{"formula": "I4/mmm Sr2TiO4(001) on I4/mmm K2HgO2(001), fit 2", "xc": "r2SCAN+rVV10", "work of separation W_sep [J/m^2]": 0.312, "shortest nearest-neighbor distance across the interface [angstrom]": 2.71, "interface dipole (ID) [eV]": 0.903}
{"formula": "P42/mnm CrO2(101) on I4/m Ti5Se4(110)", "xc": "r2SCAN+rVV10", "work of separation W_sep [J/m^2]": 2.70, "shortest nearest-neighbor distance across the interface [angstrom]": 1.76, "contact potential difference V_CPD [eV]": 2.39}
{"formula": "Sn (100) deposited on MnSb (10-10)", "xc": "r2SCAN+rVV10", "work of separation W_sep [J/m^2]": 0.962, "shortest nearest-neighbor distance across the interface [angstrom]": 2.73, "contact potential difference V_CPD [eV]": -0.617}
{"formula": "Sn (100) deposited on Li₃N (11-20)", "xc": "r2SCAN+rVV10", "remark": "this method failed a lab check: work of separation", "work of separation W_sep [J/m^2]": 1.38}